Computed values

When the etch step (*O)2Si(OH)2 + HF(g) → (*O)SiF(OH)2 + *OH (HF breaking the Si-O back bond) on α-quartz SiO2(0001) with 9.7 geminal silanols per nm² (1.44 nm² cell) is calculated with r²SCAN+rVV10, the Bader atomic charge of the reacting oxygen atom in the transition-state structure is -1.57 e, the Bader atomic charge of the reacting silicon atom in the transition-state structure is 3.34 e, the Bader atomic charge of the reacting fluorine atom in the transition-state structure is -0.81 e and the Bader atomic charge of the reacting hydrogen atom in the transition-state structure is 0.67 e.